DFT results

1. ZnSrBaF6 in Imm2, orthorhombic: DFT-LDA hole mass (harmonic mean over directions) 3.903 m_e
2. MoNb3 in P4/mmm, tetragonal: HSEsol calculated band gap 0.00 eV
3. Cs2KMoBrF5 in I4mm: HSEsol (remark: doubtful: the cell and its end members may not have kept one structure) energy of mixing from Cs2KMoBr6 and Cs2KMoF6 in the Fm-3m structure 38.97 meV/atom
4. LaSi2 in P6/mmm, hexagonal: r2SCAN-L volume 21.6 Å³/atom
5. AlZn3 in C2/m, monoclinic, under biaxial strain of -1% in the (010) plane: HSE06 hybrid DFT (remark: doubtful: the k-mesh, or the interpolation on it, may be too coarse) energy relative to the unstrained cell 1.558 meV/atom, mean in-plane stress, positive in tension -1.108 GPa
6. Zr3Mg in I4/mmm, tetragonal, under biaxial strain of +0.75% in the (001) plane: EAM (force field) energy relative to the unstrained cell 0.569 meV/atom, mean in-plane stress, positive in tension 0.520 GPa
7. GaAl5NAs5 in P3m1: HSE06 hybrid DFT calculated smallest direct gap 0.559 eV
8. PdTe2 in P-3m1, -0.75% uniaxial strain along [0001]: DFT (PBEsol) density of states within about 0.2 eV of the Fermi level 0.487 states/eV per atom, mean Fermi velocity 6.684 10⁵ m/s, energy relative to the unstrained cell 0.259 meV/atom, uniaxial stress, positive in tension -0.419 GPa
9. ZnCdS2 in R3m, rhombohedral, shear strain of +4.5% between the [0001] and [11-20] directions: HSE06 hybrid DFT calculated smallest direct gap 2.355 eV, energy relative to the unstrained cell 2.914 meV/atom, shear stress 0.916 GPa
10. HfSSe in P3m1, trigonal, under biaxial strain of +1% in the (0001) plane: HSE06+D3(BJ) volume 22.8 Å³/atom
11. Mg2ZnN2 in I4/mmm: r2SCAN meta-GGA calculated smallest direct gap 0.838 eV
12. Bi2Sc3Se in Immm, orthorhombic: DFT (PBEsol) volume 24.0 Å³/atom